{"compound": "Se in place of Cu at a Σ5 symmetric tilt grain boundary in FCC Cu (boundary plane (210), tilt axis [001])", "system": "GB coverage: 1 Se/(0.14 nm²), loading: tension along the GB normal, T: 0 K, lateral lattice: fixed, bicrystal: 30 sites, min. width: 3.6 Å, GB spacing: 12 Å", "method": "RPBE", "remark": "not checked against measurements; a rearranged structure's, as it gave way in part first, so it may depend much on the loading steps; less sure, as a step didn't converge; usually a few % past an instability", "theoretical strength σth (maximum normal stress in tension) [GPa]": 6.2}